Simulation summary

[rev-vdW-DF2//r²SCAN+rVV10] amorphous InGaZnO4 with 6.9 OH/nm², reaction O-[C3H9Si]* + HfCl4 → O-HfCl3* + [C3H9Si]Cl at a full inhibitor layer of (dimethylamino)trimethylsilane (bound by SiMe3(NMe2) + H* → SiC3H9* + C2H7N; 3.4 per nm²), less one molecule per cell,, surface cell area 1.16 nm² (remark: not checked against measurements; includes a rearrangement of the surface; one patch of a glass that a learned potential made; the slab has a lower form): reaction energy (from the separated reactants to the separated products) = -0.53 eV
[HSE06] wurtzite gallium(III) nitride, nitrogen interstitial, charge +1, spin 1, about Cs symmetry, nucleus: N with 4 Ga at 1.90 to 1.96 Å, 2.85 Å from the atom with the most spin, mean of 2 alike (remark: the sign means little, as η is near 1): quadrupole coupling eQVzz/h of ¹⁴N = -0.54 MHz, field-gradient asymmetry η = 0.99
[PBEsol at r²SCAN's lattice] beta-silicon nitride, complex formed by substitutional aluminum on the silicon site and silicon on the nitrogen site, charge +2, C1 symmetry, local vibrational mode: the 3rd highest of 3, mostly of atoms other than the defect's Al, in a phonon gap (remark: its lab check passed, but had no case like this; may lie within the host's longitudinal optical band): harmonic wavenumber = 773 cm-1
[DD-PBE0 on HSE06 geometries] A-type lanthanum(III) oxide, substitutional carbon on the lanthanum site, charge +3, spin 1, about C1 symmetry, nucleus: O with 1 C at 1.28 Å and 3 La at 2.67 to 3.18 Å, 3.13 Å from the atom with the most spin (remark: a lower, rearranged state exists; not fully relaxed): isotropic ¹⁷O hyperfine coupling a = -7.85 MHz, axial ¹⁷O hyperfine coupling b (A∥ = a + 2b) = -3.58 MHz, net spin on the atom (in its Voronoi cell) = 0.050 electrons
[rev-vdW-DF2] clean (2 × 1) Si(001) surface, band of the Si-H stretch of SiH bonded to three Si (one mode per cell) at the reacting site after the step SiH3CH3(g) → SiH2CH3* + H* (at the two atoms of one dimer (bare Si and bare Si)), 2.4 nm² surface cell (remark: the product may have lower forms): mean length of the stretching bonds = 1.507 Å
[rev-vdW-DF2] α-cristobalite SiO2(101) with 4.9 single silanols per nm², band of the bend of OH bonded to Mo (mixed with the bend of OH bonded to Si; one mode per cell) at the reacting site after the step O-MoCl4* + H2O → O-MoCl3(OH)* + HCl (earlier: MoCl5 binds at O-H and loses Cl as HCl), 1.6 nm² cell (remark: such values missed their lab check in r2SCAN+rVV10; the product may have lower forms): harmonic wavenumber = 1160 cm-1
[r²SCAN+rVV10] initially bare anatase TiO2(101), after adsorbing 2.6 HCl per nm², 1.16 nm² cell: mean Bader charge (added H bonded to 1 O) = 0.63 e, mean H-O bond length (added H bonded to 1 O) = 0.966 Å
[RPBE] α-molybdenum disilicide (I4/mmm, No. 139), substitutional gold on the molybdenum site (remark: not checked against measurements): relaxation volume = 7.0 Å³, slope of the formation energy with tensile biaxial strain in the (001) plane = -194 meV/%, slope of the formation energy with tensile strain under uniaxial stress along [100] = -73 meV/%